We ran rev-vdW-DF2 on solid Mo(C11H19N2)2(NtBu)O (C11H19N2 has SMILES CC(C)(C)c1cc(C(C)(C)C)[n-]n1) (2 formula units per primitive cell of the P1̄ molecular crystal) and found that its mean Mo-O bond length is 1.720 Å, its mean Mo-N bond length is 2.109 Å, its shortest intermolecular C-H contact is 2.65 Å, its shortest intermolecular N-H contact is 2.55 Å and its shortest intermolecular H-H contact is 2.17 Å.